Computed values

r²SCAN+rVV10 predicts that monoclinic Hf0.5Zr0.5O2, space group P21/c, doped with praseodymium (12.5% of cation sites) and containing 3.12% compensating oxygen vacancies (zero external stress, random alloy modelled by one Hf14Zr14Pr4O62 SQS) has a mean qB(Pr) of 2.22 e, a mean qB(Hf) of 2.71 e, a mean qB(Zr) of 2.67 e and a mean qB(O) of -1.36 e.